## gas-phase reaction Sc(OMe)3 + H2O → Sc(OH)(OMe)2 + MeOH
ωB97M-V//PBE0-D3(BJ) results
remark: not checked against measurements; the saddle lies below the separated products; the reactants first form a complex; the barrier from the reactants' complex may be much higher
Gibbs energy of activation at 298 K and 1 bar (one step, from separated reactants): -23 kJ/mol
Gibbs energy of activation at 500 K and 1 bar (one step, from separated reactants): 7 kJ/mol
Gibbs energy of activation at 700 K and 1 bar (one step, from separated reactants): 37 kJ/mol